Calculated properties

crystal	method	shortest adatom–Cu bond length at the saddle point of the hop with the lowest activation energy [angstrom]	zTS − z_top(clean) for the lowest-barrier hop [angstrom]	Bader charge at the saddle point for the most favorable hop [e]	adatom spin moment magnitude (Hirshfeld) at the lowest-barrier hopping saddle point [μB]
individual Ru adatom on Cu(110) at +1.5% (tensile) in-plane biaxial strain	r2SCAN+rVV10	2.38	1.12	-0.03	2.24